DFT results

- RbPt2Al2 [I4/mmm]: r2SCAN theoretical density 7.42 g cm⁻³, energy of cohesion 4.46 eV/atom, DOS at E<sub>F</sub> 0.425 per eV per atom
- F<sub>5</sub>RbXe [Cmcm]: r2SCAN theoretical density 3.79 g cm⁻³, energy above the lowest-energy combination of other phases -57 meV atom⁻¹, energy of cohesion 2.10 eV/atom
- B<sub>12</sub>La<sub>3</sub>Si<sub>2</sub> [Cmmm]: r2SCAN theoretical density 4.87 g cm⁻³, energy above the lowest-energy combination of other phases 25 meV atom⁻¹, energy of cohesion 6.23 eV/atom, DOS at E<sub>F</sub> 0.19 per eV per atom
- ZnMnF4 [I41md]: r2SCAN+U+rVV10 theoretical density 4.45 g cm⁻³, energy above the lowest-energy combination of other phases 7 meV atom⁻¹
- Fe<sub>2</sub>Ge<sub>2</sub>Lu [P4/nmm]: r2SCAN theoretical density 8.93 g cm⁻³, energy above the lowest-energy combination of other phases 142 meV atom⁻¹, energy of cohesion 4.56 eV/atom, DOS at E<sub>F</sub> 0.55 per eV per atom
- Al<sub>2</sub>Cs<sub>3</sub>F<sub>9</sub> [R-3m]: r2SCAN theoretical density 4.57 g cm⁻³, energy above the lowest-energy combination of other phases 111 meV atom⁻¹, energy of cohesion 4.69 eV/atom
- BrH<sub>2</sub>RbS [Pmma]: r2SCAN+rVV10 theoretical density 2.48 g cm⁻³, energy above the lowest-energy combination of other phases 33 meV atom⁻¹, energy of cohesion 2.88 eV/atom
- MoB [I41/amd]: r2SCAN theoretical density 8.61 g cm⁻³, energy above the lowest-energy combination of other phases -107 meV atom⁻¹, energy of cohesion 6.44 eV/atom, DOS at E<sub>F</sub> 0.31 per eV per atom [measured: density 8.77 g/cm³ (tetragonal, X-ray density)]
- NaTl2RhF6 [Fm-3m]: PBE theoretical density 6.61 g cm⁻³, energy above the lowest-energy combination of other phases -81 meV atom⁻¹, energy of cohesion 3.73 eV/atom [measured: density 7 g/cm³ (elpasolite, powder)]
- C<sub>6</sub>Cl<sub>6</sub>O<sub>2</sub> [C2/m]: r2SCAN+D4 theoretical density 1.95 g cm⁻³, energy above the lowest-energy combination of other phases 232 meV atom⁻¹
- tetragonal thallium monoselenide [I4/mcm]: r2SCAN+rVV10 theoretical density 8.32 g cm⁻³, energy above the lowest-energy combination of other phases -26 meV atom⁻¹, energy of cohesion 2.90 eV/atom [measured: density 8.2 g/cm³ (tetragonal)]
- SrTe<sub>2</sub>Tl<sub>2</sub> [R-3m]: r2SCAN+rVV10 theoretical density 6.93 g cm⁻³, energy of cohesion 3.33 eV/atom
- F<sub>4</sub>GaLi [P3]: r2SCAN theoretical density 4.09 g cm⁻³, energy above the lowest-energy combination of other phases 44 meV atom⁻¹, energy of cohesion 4.29 eV/atom
- Ru2OsIr3Zn2 [P-6m2]: PBE theoretical density 16.16 g cm⁻³, energy above the lowest-energy combination of other phases -1 meV atom⁻¹, energy of cohesion 5.87 eV/atom, DOS at E<sub>F</sub> 0.76 per eV per atom
- Co<sub>3</sub>Ir<sub>2</sub>Mn<sub>3</sub>Zr<sub>2</sub> [Imm2]: r2SCAN theoretical density 10.32 g cm⁻³, energy of cohesion 5.39 eV/atom, DOS at E<sub>F</sub> 0.30 per eV per atom
- Br<sub>7</sub>GaGe<sub>2</sub> [C2/m]: r2SCAN+D4 theoretical density 3.91 g cm⁻³
- CaLi<sub>2</sub> [P6/mmm]: PBE theoretical density 1.03 g cm⁻³, energy above the lowest-energy combination of other phases 67 meV atom⁻¹, energy of cohesion 1.66 eV/atom, DOS at E<sub>F</sub> 0.69 per eV per atom
- Rh<sub>2</sub>TbZn [Fm-3m]: PBE theoretical density 10.55 g cm⁻³, energy above the lowest-energy combination of other phases 28 meV atom⁻¹, DOS at E<sub>F</sub> 0.57 per eV per atom
- F<sub>3</sub>HHg<sub>3</sub> [C2/m]: r2SCAN+D4 theoretical density 9.51 g cm⁻³, energy above the lowest-energy combination of other phases 64 meV atom⁻¹
- RhPtBi3Sb [C2/m]: r2SCAN theoretical density 11.44 g cm⁻³, energy above the lowest-energy combination of other phases 111 meV atom⁻¹, energy of cohesion 3.63 eV/atom, DOS at E<sub>F</sub> 0.52 per eV per atom
- NaF2 [I4/mmm]: PBE theoretical density 2.59 g cm⁻³, energy above the lowest-energy combination of other phases 35 meV atom⁻¹, energy of cohesion 2.94 eV/atom, DOS at E<sub>F</sub> 0.20 per eV per atom
- Co<sub>2</sub>O<sub>10</sub>V<sub>3</sub> [C2/m]: r2SCAN theoretical density 5.27 g cm⁻³, energy above the lowest-energy combination of other phases 63 meV atom⁻¹, energy of cohesion 5.54 eV/atom, DOS at E<sub>F</sub> 0.25 per eV per atom
- ClH<sub>5</sub>O<sub>2</sub>Si<sub>2</sub> [P2<sub>1</sub>]: r2SCAN+rVV10 theoretical density 1.61 g cm⁻³, energy above the lowest-energy combination of other phases 114 meV atom⁻¹, energy of cohesion 3.83 eV/atom
- ThOCl [R-3m]: r2SCAN+rVV10 theoretical density 7.18 g cm⁻³, energy above the lowest-energy combination of other phases 36 meV atom⁻¹, energy of cohesion 6.69 eV/atom
- lead sulfate [Ama2]: r2SCAN+rVV10 theoretical density 6.36 g cm⁻³, energy above the lowest-energy combination of other phases 47 meV atom⁻¹, energy of cohesion 4.52 eV/atom [measured: PbSO4 (Pnma): density 6.2 g/cm³ (298 K), cohesive energy 2390.4 kJ/mol (298.15 K, atomisation enthalpy at 298 K)]
- Cr<sub>2</sub>O<sub>6</sub>Si [P4<sub>2</sub>/mnm]: r2SCAN theoretical density 4.75 g cm⁻³, energy above the lowest-energy combination of other phases 87 meV atom⁻¹, energy of cohesion 5.56 eV/atom, DOS at E<sub>F</sub> 0.16 per eV per atom
- LaO<sub>6</sub>RuSb [P312]: r2SCAN theoretical density 6.08 g cm⁻³, energy above the lowest-energy combination of other phases 33 meV atom⁻¹, energy of cohesion 5.40 eV/atom
- ClH<sub>3</sub>Mg<sub>2</sub>O<sub>3</sub> [R-3m]: PBE theoretical density 2.20 g cm⁻³, energy above the lowest-energy combination of other phases -49 meV atom⁻¹, energy of cohesion 4.09 eV/atom
- CoI<sub>12</sub>Lu<sub>6</sub> [R-3]: r2SCAN+U+rVV10 theoretical density 6.48 g cm⁻³, energy above the lowest-energy combination of other phases 54 meV atom⁻¹
- CrF<sub>6</sub>Xe [P2<sub>1</sub>/c]: r2SCAN+U+rVV10 theoretical density 3.79 g cm⁻³, energy above the lowest-energy combination of other phases 3 meV atom⁻¹
- F<sub>15</sub>Sc<sub>3</sub>V<sub>2</sub> [P2/m]: r2SCAN+U theoretical density 2.67 g cm⁻³, energy above the lowest-energy combination of other phases 14 meV atom⁻¹
- ordered LiBr<sub>0.2</sub>Cl<sub>0.8</sub> [I4/m]: PBE theoretical density 2.38 g cm⁻³, energy of cohesion 3.30 eV/atom